Relaxed structures from a DFT study of Si on S's site in Ge4SeS3 (P-1)

They can include metastable forms and reference structures, such as a clean host or a free molecule. Learned potentials proposed many of the starting structures, and made any amorphous part.

A periodic cell (Ge32S23Se8Si, charge -1, atomic moments summing to 0.5 μB), relaxed in r2SCAN+rVV10:
64
Lattice="2.3529 -11.3034 -0.0003 -11.5463 -0.0593 -0.0006 -3.515 2.8268 -10.6645" pbc="T T T"
Ge -1.146 -7.327 -9.477
Ge -10.374 -4.583 -9.49
Ge -8.051 -1.764 -9.502
Ge -6.806 -7.45 -9.402
Ge -2.244 -1.749 -9.426
Ge -11.462 1.019 -9.391
Ge -5.694 1.061 -9.418
Ge -4.513 -4.613 -9.349
S -9.194 -7.859 -9.115
S -3.483 -7.795 -9.07
S -12.778 -4.996 -9.055
S -6.896 -5.03 -9.054
S -10.429 -2.175 -9.113
S -4.625 -2.185 -9.076
S -13.855 0.614 -9.091
S -8.08 0.658 -9.107
S -9.778 -5.01 -7.087
Se -0.575 -7.751 -7.014
S -4.016 -4.998 -6.959
Se -7.54 -2.134 -6.977
S -10.922 0.622 -7.02
S -5.168 0.648 -7.018
Se -6.349 -7.797 -6.898
Se -1.763 -2.084 -6.921
Ge -9.618 -7.402 -6.764
Ge -3.825 -7.394 -6.683
Ge -7.432 -4.651 -6.691
Ge -1.64 -4.626 -6.672
Ge -10.79 -1.779 -6.728
Ge -5.033 -1.748 -6.699
Ge -8.545 0.981 -6.728
Ge -2.801 1.034 -6.72
Ge -9.963 -9.48 -3.971
Ge -4.226 -9.517 -4.002
Ge -1.904 -6.741 -4.001
Ge -11.076 -3.822 -3.992
Ge -8.88 -1.113 -3.976
Ge -7.672 -6.699 -3.856
Se -10.931 -6.372 -3.913
Ge -5.251 -3.898 -3.903
Ge -3.135 -1.096 -3.908
S -1.827 -9.149 -3.833
Se -6.387 -0.741 -3.756
S -8.702 -3.499 -3.673
Se -12.176 -0.693 -3.722
S -7.603 -9.12 -3.63
Se -5.148 -6.396 -3.575
S -2.913 -3.471 -3.554
S -4.638 -9.245 -1.61
S 0.96 -9.017 -1.627
Si -2.142 -6.4 -1.584
S -5.787 -3.501 -1.568
S 0.057 -3.44 -1.606
S -9.277 -0.672 -1.602
S -3.554 -0.57 -1.584
Ge -1.423 -9.362 -1.471
S -8.167 -6.305 -1.54
Ge 0.73 -6.632 -1.426
Ge -7.017 -9.574 -1.29
Ge -8.192 -3.925 -1.289
Ge -2.292 -3.951 -1.191
Ge -11.63 -1.116 -1.249
Ge -5.88 -1.074 -1.246
Ge -4.53 -6.852 -1.071

A periodic cell (Ge32S23Se8Si, charge +3, atomic moments summing to 0.6 μB), relaxed in r2SCAN+rVV10 with forces of up to 0.10 eV/Å left:
64
Lattice="2.3529 -11.3034 -0.0003 -11.5463 -0.0593 -0.0006 -3.515 2.8268 -10.6645" pbc="T T T"
Ge -12.61 -7.448 -9.523
Ge -2.277 -1.735 -9.494
Ge -6.819 -7.58 -9.409
Ge -4.392 -4.598 -9.355
Ge -10.382 -4.539 -9.419
Ge -8.111 -1.813 -9.412
Ge -5.671 0.915 -9.414
Ge -11.453 0.968 -9.382
S -3.419 -7.891 -9.155
S -12.774 -5.032 -9.159
S -9.191 -7.914 -9.06
S -6.815 -5.102 -9.093
S -10.473 -2.195 -9.084
S -4.65 -2.226 -9.145
S -13.868 0.611 -9.121
S -8.088 0.585 -9.098
S -9.777 -5.055 -7.131
S -5.166 0.615 -7.052
Se -0.506 -7.819 -6.958
S -4.002 -5.017 -7.035
Se -7.571 -2.146 -6.952
Se -1.808 -2.08 -6.967
S -10.932 0.603 -7.005
Se -6.327 -7.819 -6.927
Ge -1.637 -4.571 -6.784
Ge -5.044 -1.783 -6.751
Ge -2.783 0.908 -6.76
Ge -9.518 -7.451 -6.716
Ge -3.857 -7.417 -6.733
Ge -7.472 -4.631 -6.651
Ge -10.836 -1.788 -6.669
Ge -8.546 0.925 -6.705
Ge -1.523 -6.666 -4.784
Ge -9.884 -9.58 -3.956
Ge -11.032 -3.857 -4.037
Ge -5.338 -3.75 -4.004
Ge -7.569 -6.788 -3.85
Ge -8.819 -1.044 -3.938
Ge -3.078 -0.889 -3.942
Se -10.774 -6.387 -3.846
S -2.987 -3.299 -3.814
Se -12.077 -0.785 -3.762
Ge -4.33 -9.333 -3.707
Se -4.923 -6.274 -3.732
S -8.677 -3.464 -3.702
Se -6.289 -0.576 -3.698
S -7.503 -9.175 -3.579
S -2.121 -8.34 -3.002
Si -3.073 -6.46 -2.235
S -0.08 -3.584 -1.683
S 1.228 -9.17 -1.556
S -8.065 -6.319 -1.555
Ge -2.462 -3.97 -1.551
S -5.782 -3.507 -1.631
S -9.287 -0.737 -1.554
S -3.413 -0.724 -1.54
S -4.793 -9.322 -1.332
Ge -10.453 -6.801 -1.294
Ge -8.182 -3.865 -1.348
Ge -11.648 -1.222 -1.275
Ge -7.16 -9.669 -1.192
Ge -5.819 -1.101 -1.228
Ge -0.984 -9.751 -0.713
Ge -4.543 -7.178 -0.34

A periodic cell (Ge32S23Se8Si, charge +3, atomic moments summing to 0.6 μB), relaxed in r2SCAN+rVV10 with forces of up to 0.10 eV/Å left:
64
Lattice="2.3529 -11.3034 -0.0003 -11.5463 -0.0593 -0.0006 -3.515 2.8268 -10.6645" pbc="T T T"
Ge -1.151 -7.307 -9.547
Ge -6.82 -7.545 -9.433
S -6.811 -5.077 -9.39
Ge -2.269 -1.712 -9.426
Ge -11.487 1.059 -9.355
Ge -10.272 -4.56 -9.275
Ge -4.338 -4.622 -9.322
Ge -8.059 -1.808 -9.308
Ge -5.671 0.994 -9.334
S -3.473 -7.861 -9.156
S -9.209 -7.812 -9.079
S -12.719 -4.974 -9.073
S -4.624 -2.236 -9.098
S -13.881 0.646 -9.079
S -8.07 0.607 -9.064
S -10.438 -2.152 -9.025
Se -0.533 -7.783 -6.964
S -4.025 -5.051 -6.982
S -5.146 0.612 -7.002
S -10.977 0.69 -6.994
Se -6.36 -7.698 -6.93
S -9.866 -4.997 -6.902
Se -1.785 -2.095 -6.92
Ge -3.843 -7.465 -6.807
Se -7.551 -2.061 -6.846
Ge -9.546 -7.393 -6.703
Ge -1.647 -4.61 -6.715
Ge -5.012 -1.804 -6.725
Ge -10.826 -1.71 -6.664
Ge -8.611 1.04 -6.671
Ge -2.756 0.97 -6.724
Ge -7.767 -4.407 -5.89
Ge -1.662 -6.981 -4.706
Ge -3.986 -9.646 -4.056
Ge -5.245 -3.925 -4.124
Ge -3.019 -1.148 -4.059
Ge -9.885 -9.46 -3.973
Ge -7.678 -6.769 -3.957
Ge -11.293 -3.795 -3.978
Ge -8.788 -0.975 -3.96
S -1.595 -9.297 -3.817
S -2.872 -3.605 -3.769
Se -12.071 -0.671 -3.781
Se -5.138 -6.435 -3.695
Se -11.015 -6.305 -3.718
S -8.822 -3.438 -3.728
Se -6.247 -0.841 -3.652
S -7.508 -9.126 -3.628
S -5.779 -3.692 -1.686
S -4.453 -9.289 -1.63
S 1.134 -9.022 -1.562
S -8.159 -6.285 -1.594
S -0.136 -3.307 -1.599
S -3.285 -0.958 -1.589
S -9.201 -0.607 -1.589
Ge -1.218 -9.436 -1.481
Ge -2.547 -3.406 -1.373
Ge -6.924 -9.52 -1.269
Ge -8.202 -3.903 -1.329
Ge -11.592 -0.963 -1.282
Ge 0.979 -6.628 -1.213
Ge -5.191 -6.155 -1.212
Ge -5.661 -1.205 -1.128
Si -3.139 -7.613 -0.932

A periodic cell (Ge32S23Se8Si, charge +4), relaxed in HSE06 with forces of up to 0.23 eV/Å left:
64
Lattice="2.3529 -11.3034 -0.0003 -11.5463 -0.0593 -0.0006 -3.515 2.8268 -10.6645" pbc="T T T"
Si -6.689 -2.855 -10.501
Ge -7.023 -7.381 -9.637
Ge -2.347 -1.625 -9.638
Ge -1.137 -7.392 -9.512
Ge -11.545 1.042 -9.403
Ge -4.375 -4.773 -9.293
Ge -10.283 -4.687 -9.336
Ge -5.7 1.013 -9.35
S -3.488 -7.87 -9.145
S -9.325 -7.837 -9.11
S -12.691 -5.04 -9.116
S -6.85 -4.833 -9.124
S -4.783 -2.342 -9.146
S -10.429 -2.219 -9.067
Ge -8.231 -1.648 -9.084
S -8.139 0.622 -9.056
S -13.949 0.663 -9.103
Se -6.42 -7.712 -7.073
Se -1.871 -2.142 -7.076
S -9.764 -5.052 -6.999
S -3.973 -5.07 -6.986
S -5.199 0.606 -7.029
S -11.055 0.665 -7.029
Se -0.556 -7.831 -6.93
Ge -3.902 -7.485 -6.794
Ge -1.607 -4.633 -6.755
Se -7.622 -2.097 -6.798
Ge -9.548 -7.455 -6.712
Ge -7.434 -4.638 -6.658
Ge -5.091 -1.763 -6.678
Ge -2.806 0.909 -6.707
Ge -10.96 -1.72 -6.637
Ge -8.719 1.093 -6.633
Ge -1.597 -7.062 -4.615
Ge -9.875 -9.568 -4.013
Ge -4.09 -9.528 -3.952
Ge -7.603 -6.836 -4.015
Ge -11.125 -3.929 -3.952
Ge -3.053 -1.171 -4
Ge -5.326 -3.876 -3.91
Ge -8.894 -1.128 -3.907
Se -12.111 -0.798 -3.788
S -1.687 -9.317 -3.703
S -7.49 -9.225 -3.709
Se -10.878 -6.443 -3.71
Se -5.073 -6.388 -3.661
Se -6.365 -0.742 -3.7
S -2.931 -3.599 -3.626
S -8.766 -3.542 -3.624
S 1.246 -9.231 -1.594
S -7.985 -6.4 -1.627
S -5.819 -3.541 -1.565
S -3.405 -0.818 -1.591
S -9.269 -0.716 -1.561
S -4.66 -9.134 -1.547
S -0.128 -3.451 -1.546
Ge -7.065 -9.623 -1.332
Ge -1.124 -9.644 -1.347
Ge -5.087 -6.849 -1.252
Ge -8.189 -3.98 -1.315
Ge -2.463 -3.536 -1.339
Ge -11.636 -1.071 -1.272
Ge -5.815 -1.147 -1.252
Ge -10.358 -6.898 -1.23

A periodic cell (Ge32S23Se8Si, charge +3, net moment 1 μB), relaxed in HSE06 with forces of up to 0.22 eV/Å left:
64
Lattice="2.3529 -11.3034 -0.0003 -11.5463 -0.0593 -0.0006 -3.515 2.8268 -10.6645" pbc="T T T"
Ge -2.348 -1.637 -9.698
Ge -1.165 -7.38 -9.518
Ge -6.932 -7.481 -9.429
Ge -11.533 1.026 -9.385
Ge -4.5 -4.871 -9.301
Ge -10.276 -4.726 -9.343
Ge -5.721 1.03 -9.347
S -4.817 -2.415 -9.228
Ge -8.155 -1.676 -9.174
S -9.286 -7.873 -9.054
S -3.512 -7.868 -9.109
S -12.712 -5.049 -9.128
S -10.369 -2.247 -9.108
S -13.942 0.651 -9.105
S -6.914 -5.081 -9.031
S -8.136 0.61 -9.048
Se -1.877 -2.145 -7.121
S -9.779 -5.078 -6.979
S -3.999 -5.074 -6.972
S -11.035 0.607 -7.019
S -5.205 0.599 -7.016
Se -6.391 -7.824 -6.914
Se -0.574 -7.833 -6.944
Se -7.605 -2.182 -6.872
Ge -1.634 -4.627 -6.784
Ge -9.582 -7.468 -6.674
Ge -3.882 -7.479 -6.743
Ge -7.42 -4.749 -6.666
Ge -10.95 -1.773 -6.685
Ge -5.113 -1.773 -6.701
Ge -2.813 0.9 -6.703
Ge -8.684 0.97 -6.609
Ge -1.645 -6.979 -4.673
Ge -9.854 -9.56 -3.979
Ge -4.133 -9.511 -3.978
Ge -7.557 -6.83 -3.961
Ge -3.106 -1.081 -3.993
Ge -11.105 -3.93 -3.948
Ge -5.315 -3.889 -3.869
Ge -8.909 -1.143 -3.933
S -1.727 -9.24 -3.804
Se -12.145 -0.788 -3.768
Se -6.391 -0.747 -3.774
S -7.468 -9.227 -3.662
Se -10.911 -6.436 -3.737
Se -5.03 -6.388 -3.572
S -8.749 -3.543 -3.616
S -2.945 -3.485 -3.577
S -4.566 -9.194 -1.561
S 1.191 -9.203 -1.604
S -8.063 -6.391 -1.609
S -9.25 -0.712 -1.579
S -3.537 -0.592 -1.631
S -5.818 -3.507 -1.547
S -0.049 -3.464 -1.532
Ge -1.24 -9.483 -1.438
Ge -6.986 -9.618 -1.311
Ge -8.188 -3.985 -1.301
Ge -2.38 -3.334 -1.317
Ge -11.611 -1.086 -1.267
Ge -5.907 -1.062 -1.293
Ge -10.412 -6.875 -1.25
Ge -4.948 -6.902 -1.114
Si -3.003 -5.403 -0.096

A periodic cell (Ge32S23Se8Si, charge +2), relaxed in HSE06:
64
Lattice="2.3529 -11.3034 -0.0003 -11.5463 -0.0593 -0.0006 -3.515 2.8268 -10.6645" pbc="T T T"
Ge -1.15 -7.322 -9.534
Ge -2.277 -1.736 -9.458
Ge -6.857 -7.559 -9.382
Ge -10.42 -4.6 -9.431
Ge -8.084 -1.772 -9.429
Ge -11.461 0.979 -9.353
Ge -5.721 0.972 -9.413
Ge -4.452 -4.58 -9.339
S -3.489 -7.853 -9.154
S -6.858 -5.088 -9.094
S -12.877 -4.995 -9.143
S -10.446 -2.205 -9.107
S -4.654 -2.195 -9.133
S -13.867 0.613 -9.107
S -8.114 0.644 -9.076
S -9.223 -7.906 -9.046
S -9.811 -5.02 -7.066
S -5.18 0.643 -7.063
Se -0.541 -7.788 -6.978
S -4.065 -4.982 -7.014
Se -1.795 -2.08 -6.957
S -10.933 0.595 -7.001
Se -6.363 -7.791 -6.896
Se -7.583 -2.12 -6.938
Ge -3.887 -7.378 -6.75
Ge -1.703 -4.571 -6.808
Ge -5.059 -1.755 -6.754
Ge -2.805 0.935 -6.766
Ge -9.556 -7.406 -6.707
Ge -7.497 -4.616 -6.665
Ge -10.801 -1.803 -6.723
Ge -8.56 0.95 -6.704
Ge -1.503 -6.647 -4.758
Ge -10.971 -3.875 -4.044
Ge -5.283 -3.806 -3.977
Ge -9.879 -9.565 -3.916
Ge -8.806 -1.087 -3.945
Ge -3.075 -0.937 -3.927
Ge -7.508 -6.797 -3.813
Se -10.727 -6.406 -3.832
S -2.957 -3.332 -3.808
Ge -4.311 -9.385 -3.741
Se -4.842 -6.307 -3.676
S -8.637 -3.484 -3.676
Se -12.087 -0.775 -3.744
Se -6.288 -0.625 -3.71
S -7.51 -9.177 -3.574
S -2.068 -8.461 -3.106
Si -2.938 -6.585 -2.233
S -0.026 -3.587 -1.698
Ge -2.369 -4.091 -1.596
S -5.755 -3.513 -1.614
S -9.271 -0.758 -1.576
S 1.204 -9.159 -1.53
S -8.045 -6.344 -1.528
S -3.437 -0.698 -1.544
S -4.761 -9.328 -1.379
Ge -10.425 -6.787 -1.273
Ge -8.14 -3.89 -1.318
Ge -11.623 -1.229 -1.276
Ge -7.119 -9.685 -1.201
Ge -5.831 -1.113 -1.238
Ge -1.056 -9.699 -0.809
Ge -4.54 -7.123 -0.447

A periodic cell (Ge32S23Se8Si, charge +1, net moment 1 μB), relaxed in HSE06:
64
Lattice="2.3529 -11.3034 -0.0003 -11.5463 -0.0593 -0.0006 -3.515 2.8268 -10.6645" pbc="T T T"
Ge -1.109 -7.403 -9.481
Ge -6.757 -7.636 -9.383
Ge -10.355 -4.561 -9.439
Ge -8.072 -1.763 -9.415
Ge -2.251 -1.754 -9.428
Ge -11.467 0.952 -9.36
Ge -5.691 1.025 -9.402
Ge -4.314 -4.644 -9.323
S -9.145 -7.933 -9.087
S -3.451 -7.838 -9.075
S -6.755 -5.147 -9.107
S -12.726 -5.038 -9.106
S -10.433 -2.198 -9.075
S -4.609 -2.248 -9.091
S -13.863 0.591 -9.09
S -8.096 0.632 -9.077
S -9.756 -5.056 -7.136
Se -0.537 -7.779 -7.004
S -3.963 -5.035 -6.982
Se -7.542 -2.161 -6.953
S -10.927 0.593 -7.002
S -5.163 0.618 -7.038
Se -6.316 -7.819 -6.89
Se -1.778 -2.122 -6.935
Ge -9.58 -7.46 -6.759
Ge -3.787 -7.438 -6.701
Ge -7.445 -4.656 -6.702
Ge -1.59 -4.65 -6.698
Ge -10.825 -1.799 -6.678
Ge -5.012 -1.77 -6.734
Ge -8.555 0.944 -6.702
Ge -2.792 0.994 -6.732
Ge -1.748 -6.829 -4.114
Ge -9.84 -9.529 -3.966
Ge -5.361 -3.799 -3.97
Ge -3.163 -0.92 -3.983
Ge -4.165 -9.475 -3.934
Ge -11.137 -3.9 -3.938
Ge -8.903 -1.13 -3.946
S -1.759 -9.161 -3.761
Ge -7.48 -6.778 -3.761
Se -12.157 -0.749 -3.761
Se -10.846 -6.431 -3.736
S -3.056 -3.291 -3.698
Se -6.383 -0.717 -3.748
S -7.461 -9.166 -3.566
Se -4.862 -6.268 -3.558
S -8.773 -3.527 -3.643
Si -2.952 -6.132 -2.065
S 1.16 -9.151 -1.613
S -5.811 -3.488 -1.606
S -0.168 -3.541 -1.621
S -9.315 -0.754 -1.58
S -3.523 -0.551 -1.608
S -4.592 -9.365 -1.48
S -8.04 -6.34 -1.489
Ge -1.259 -9.453 -1.398
Ge -2.623 -3.75 -1.379
Ge -8.191 -3.888 -1.294
Ge -5.881 -1.07 -1.258
Ge -0.158 -1.135 -1.28
Ge -6.996 -9.679 -1.224
Ge -10.417 -6.814 -1.244
Ge -4.405 -7.247 -0.433

A periodic cell (Ge32S23Se8Si), relaxed in HSE06:
64
Lattice="2.3529 -11.3034 -0.0003 -11.5463 -0.0593 -0.0006 -3.515 2.8268 -10.6645" pbc="T T T"
Ge -1.156 -7.35 -9.495
Ge -6.775 -7.599 -9.37
Ge -10.399 -4.62 -9.437
Ge -8.064 -1.791 -9.412
Ge -2.245 -1.76 -9.422
Ge -11.469 0.976 -9.358
Ge -5.696 1.023 -9.418
Ge -4.323 -4.674 -9.293
S -9.166 -7.914 -9.075
S -3.482 -7.844 -9.09
S -6.775 -5.146 -9.077
S -12.865 -5.007 -9.105
S -4.605 -2.255 -9.092
S -10.419 -2.218 -9.082
S -13.859 0.597 -9.094
S -8.088 0.619 -9.079
S -9.763 -5.036 -7.073
Se -0.567 -7.752 -7.018
S -10.916 0.586 -7.009
S -5.158 0.614 -7.048
Se -6.325 -7.833 -6.876
S -3.989 -5.046 -6.938
Se -7.534 -2.177 -6.944
Se -1.777 -2.107 -6.933
Ge -3.786 -7.455 -6.699
Ge -9.608 -7.433 -6.74
Ge -7.438 -4.681 -6.697
Ge -1.609 -4.652 -6.712
Ge -10.816 -1.809 -6.701
Ge -5.003 -1.776 -6.742
Ge -8.546 0.936 -6.708
Ge -2.795 1.02 -6.742
Ge -1.759 -6.803 -4.153
Ge -9.847 -9.527 -3.968
Ge -3.159 -0.933 -3.967
Ge -4.162 -9.479 -3.914
Ge -11.091 -3.913 -3.945
Ge -5.318 -3.843 -3.943
Ge -8.882 -1.145 -3.945
S -1.756 -9.166 -3.776
Se -10.803 -6.439 -3.768
Se -12.153 -0.746 -3.753
Se -6.371 -0.732 -3.752
Ge -7.439 -6.777 -3.741
S -3.026 -3.302 -3.68
S -7.461 -9.165 -3.582
S -8.735 -3.533 -3.626
Se -4.8 -6.289 -3.472
Si -2.805 -6.186 -2
S 1.138 -9.139 -1.629
S -5.794 -3.492 -1.585
S -0.112 -3.534 -1.619
S -9.292 -0.756 -1.585
S -3.53 -0.548 -1.599
S -4.562 -9.354 -1.491
S -8.04 -6.356 -1.472
Ge -1.292 -9.436 -1.427
Ge -2.56 -3.782 -1.362
Ge -10.44 -6.8 -1.289
Ge -8.168 -3.902 -1.271
Ge -5.884 -1.062 -1.258
Ge -0.13 -1.137 -1.277
Ge -6.96 -9.671 -1.235
Ge -4.435 -7.142 -0.453

A periodic cell (Ge32S23Se8Si, charge -1, net moment 1 μB), relaxed in HSE06:
64
Lattice="2.3529 -11.3034 -0.0003 -11.5463 -0.0593 -0.0006 -3.515 2.8268 -10.6645" pbc="T T T"
Ge -4.739 -4.402 -10.003
Ge -6.815 -7.432 -9.39
Ge -1.099 -7.376 -9.4
Ge -10.321 -4.627 -9.392
Ge -8.033 -1.775 -9.423
Ge -2.275 -1.753 -9.383
Ge -5.644 1.052 -9.352
Ge -11.455 0.996 -9.346
S -6.985 -5.034 -9.159
S -9.194 -7.896 -9.08
S -10.413 -2.212 -9.065
S -4.646 -2.082 -9.116
S -13.835 0.612 -9.056
S -8.055 0.637 -9.076
S -3.428 -7.839 -9.015
S -12.667 -5.041 -9.01
S -9.716 -5.061 -7.063
S -10.909 0.604 -7.005
S -5.128 0.603 -6.97
Se -6.334 -7.787 -6.905
Se -0.559 -7.772 -6.936
S -3.926 -5.053 -6.904
Se -7.517 -2.166 -6.946
Se -1.779 -2.116 -6.898
Ge -7.332 -4.694 -6.789
Ge -9.599 -7.45 -6.735
Ge -10.814 -1.799 -6.705
Ge -4.987 -1.807 -6.741
Ge -8.538 0.993 -6.727
Ge -2.775 1.005 -6.692
Ge -3.789 -7.367 -6.628
Ge -1.651 -4.677 -6.6
Ge -4.153 -9.555 -4.018
Ge -9.941 -9.534 -3.975
Ge -5.258 -3.902 -3.971
Ge -8.852 -1.154 -3.964
Ge -3.114 -1.085 -3.955
Ge -7.72 -6.779 -3.934
Ge -1.989 -6.733 -3.878
Ge -11.097 -3.881 -3.945
S -1.806 -9.139 -3.709
Se -10.998 -6.408 -3.742
Se -5.2 -6.433 -3.656
Se -6.348 -0.776 -3.724
Se -12.149 -0.746 -3.73
S -7.584 -9.171 -3.634
S -8.713 -3.54 -3.639
S -2.923 -3.465 -3.598
S -4.651 -9.254 -1.611
S 1.084 -9.112 -1.626
S -8.12 -6.345 -1.578
S -5.774 -3.55 -1.594
S -0.004 -3.466 -1.583
S -9.271 -0.699 -1.603
S -3.499 -0.615 -1.592
Ge -1.301 -9.509 -1.378
Si -2.265 -6.285 -1.433
Ge -7.023 -9.607 -1.292
Ge -10.485 -6.769 -1.278
Ge -8.164 -3.921 -1.29
Ge -4.629 -6.914 -1.245
Ge -2.38 -3.831 -1.247
Ge -11.63 -1.139 -1.244
Ge -5.842 -1.137 -1.23

A periodic cell (Ge32S23Se8Si, charge -2), relaxed in HSE06:
64
Lattice="2.3529 -11.3034 -0.0003 -11.5463 -0.0593 -0.0006 -3.515 2.8268 -10.6645" pbc="T T T"
Ge -4.755 -4.404 -10.058
Ge -6.839 -7.422 -9.396
Ge -1.126 -7.363 -9.392
Ge -8.031 -1.804 -9.442
Ge -2.279 -1.755 -9.397
Ge -5.637 1.048 -9.358
Ge -10.323 -4.691 -9.35
Ge -11.456 1.002 -9.349
S -7.028 -5.04 -9.151
S -9.211 -7.901 -9.056
S -10.399 -2.248 -9.075
S -4.647 -2.071 -9.131
S -13.832 0.612 -9.059
S -8.046 0.619 -9.082
S -3.439 -7.847 -8.989
S -12.701 -5.042 -8.985
S -9.723 -5.057 -6.988
Se -7.508 -2.174 -6.955
S -10.896 0.587 -7.014
S -5.121 0.595 -6.968
Se -6.344 -7.794 -6.911
Se -0.572 -7.777 -6.933
S -3.944 -5.046 -6.863
Se -1.775 -2.112 -6.912
Ge -7.331 -4.706 -6.783
Ge -4.977 -1.816 -6.759
Ge -9.612 -7.449 -6.697
Ge -10.805 -1.815 -6.726
Ge -8.527 0.991 -6.737
Ge -2.776 1.002 -6.688
Ge -3.801 -7.358 -6.583
Ge -1.662 -4.679 -6.581
Ge -9.94 -9.529 -3.967
Ge -4.178 -9.528 -3.964
Ge -11.057 -3.883 -3.967
Ge -5.233 -3.92 -4.003
Ge -8.839 -1.152 -3.961
Ge -7.699 -6.748 -3.925
Ge -1.936 -6.738 -3.86
Ge -3.114 -1.094 -3.941
Se -10.949 -6.42 -3.808
S -1.806 -9.154 -3.731
Se -5.192 -6.424 -3.66
Se -6.349 -0.759 -3.729
Se -12.147 -0.744 -3.721
S -7.588 -9.152 -3.633
S -8.676 -3.536 -3.649
S -2.906 -3.468 -3.599
S -4.636 -9.228 -1.593
S 1.056 -9.086 -1.634
S -8.137 -6.34 -1.572
S -5.757 -3.548 -1.606
S 0.042 -3.485 -1.605
S -9.256 -0.693 -1.607
S -3.508 -0.605 -1.589
Si -2.303 -6.318 -1.472
Ge -1.328 -9.477 -1.415
Ge 0.998 -6.676 -1.352
Ge -6.987 -9.587 -1.293
Ge -8.146 -3.93 -1.295
Ge -4.699 -6.794 -1.159
Ge -2.365 -3.867 -1.244
Ge -11.605 -1.171 -1.245
Ge -5.842 -1.138 -1.239

A periodic cell (Ge32S23Se8Si, charge +4), relaxed in DD-RSH-CAM with forces of up to 0.14 eV/Å left:
64
Lattice="2.3529 -11.3034 -0.0003 -11.5463 -0.0593 -0.0006 -3.515 2.8268 -10.6645" pbc="T T T"
Si -6.682 -2.856 -10.511
Ge -2.348 -1.626 -9.65
Ge -7.023 -7.378 -9.65
Ge -1.137 -7.393 -9.527
Ge -11.544 1.042 -9.407
Ge -5.699 1.012 -9.354
Ge -4.372 -4.777 -9.296
Ge -10.283 -4.689 -9.339
S -3.491 -7.871 -9.149
S -9.327 -7.836 -9.114
S -12.694 -5.038 -9.122
S -6.848 -4.832 -9.126
S -4.782 -2.345 -9.148
S -10.438 -2.22 -9.067
Ge -8.237 -1.645 -9.084
S -8.14 0.631 -9.058
S -13.95 0.663 -9.107
Se -6.422 -7.71 -7.073
Se -1.872 -2.142 -7.075
S -9.762 -5.054 -6.998
S -3.972 -5.072 -6.983
S -5.197 0.604 -7.029
S -11.055 0.664 -7.028
Se -0.556 -7.828 -6.938
Ge -3.9 -7.487 -6.791
Ge -1.605 -4.635 -6.752
Se -7.623 -2.095 -6.794
Ge -9.544 -7.457 -6.708
Ge -7.429 -4.64 -6.651
Ge -5.088 -1.768 -6.671
Ge -2.804 0.907 -6.704
Ge -10.957 -1.722 -6.628
Ge -8.717 1.092 -6.626
Ge -1.602 -7.059 -4.624
Ge -9.877 -9.566 -4.017
Ge -4.092 -9.524 -3.955
Ge -7.605 -6.832 -4.021
Ge -11.129 -3.928 -3.955
Ge -3.058 -1.17 -4.005
Ge -5.328 -3.873 -3.913
Ge -8.896 -1.126 -3.91
Se -12.111 -0.8 -3.788
S -1.688 -9.316 -3.702
S -7.49 -9.224 -3.71
Se -10.881 -6.443 -3.706
Se -5.072 -6.388 -3.661
Se -6.364 -0.742 -3.698
S -2.931 -3.598 -3.629
S -8.769 -3.541 -3.624
S 1.249 -9.232 -1.59
S -7.983 -6.399 -1.624
S -5.819 -3.543 -1.558
S -3.402 -0.819 -1.586
S -9.267 -0.717 -1.558
S -4.658 -9.138 -1.543
S -0.125 -3.454 -1.541
Ge -7.064 -9.623 -1.327
Ge -1.124 -9.643 -1.342
Ge -8.191 -3.978 -1.309
Ge -2.462 -3.536 -1.337
Ge -11.634 -1.073 -1.264
Ge -10.358 -6.897 -1.22
Ge -5.087 -6.851 -1.246
Ge -5.814 -1.147 -1.244

A periodic cell (Ge32S23Se8Si, charge +3, net moment 1 μB), relaxed in DD-RSH-CAM with forces of up to 0.14 eV/Å left:
64
Lattice="2.3529 -11.3034 -0.0003 -11.5463 -0.0593 -0.0006 -3.515 2.8268 -10.6645" pbc="T T T"
Ge -2.347 -1.638 -9.711
Ge -1.165 -7.381 -9.533
Ge -6.932 -7.481 -9.438
Ge -11.533 1.024 -9.39
Ge -4.495 -4.873 -9.303
Ge -10.275 -4.727 -9.348
Ge -5.72 1.028 -9.35
S -4.816 -2.417 -9.229
Ge -8.163 -1.674 -9.173
S -9.287 -7.873 -9.057
S -3.513 -7.867 -9.114
S -12.713 -5.047 -9.135
S -10.38 -2.248 -9.109
S -8.137 0.616 -9.052
S -13.943 0.652 -9.108
S -6.912 -5.081 -9.035
Se -1.877 -2.144 -7.121
Se -0.576 -7.831 -6.95
S -9.777 -5.079 -6.979
S -3.998 -5.076 -6.967
S -11.034 0.607 -7.019
S -5.203 0.599 -7.014
Se -6.394 -7.822 -6.912
Se -7.606 -2.181 -6.867
Ge -1.632 -4.629 -6.783
Ge -9.579 -7.47 -6.67
Ge -3.879 -7.482 -6.74
Ge -7.416 -4.75 -6.662
Ge -10.947 -1.775 -6.677
Ge -5.108 -1.776 -6.692
Ge -2.81 0.898 -6.7
Ge -8.681 0.968 -6.603
Ge -1.651 -6.975 -4.681
Ge -9.856 -9.559 -3.983
Ge -4.135 -9.508 -3.981
Ge -7.56 -6.828 -3.968
Ge -11.108 -3.929 -3.952
Ge -3.11 -1.08 -3.998
Ge -5.317 -3.886 -3.871
Ge -8.911 -1.141 -3.936
S -1.729 -9.239 -3.805
Se -12.145 -0.791 -3.769
Se -6.389 -0.748 -3.774
S -7.469 -9.226 -3.663
Se -10.914 -6.437 -3.732
Se -5.029 -6.388 -3.573
S -8.75 -3.541 -3.616
S -2.945 -3.484 -3.582
S -4.566 -9.197 -1.555
S 1.191 -9.206 -1.6
S -8.059 -6.39 -1.607
S -9.249 -0.714 -1.576
S -3.536 -0.592 -1.627
S -5.816 -3.508 -1.54
S -0.046 -3.467 -1.528
Ge -1.243 -9.481 -1.434
Ge -6.987 -9.619 -1.307
Ge -8.189 -3.984 -1.295
Ge -2.38 -3.325 -1.316
Ge -11.611 -1.088 -1.259
Ge -5.908 -1.06 -1.285
Ge -10.41 -6.876 -1.24
Ge -4.945 -6.905 -1.11
Si -2.997 -5.409 -0.099
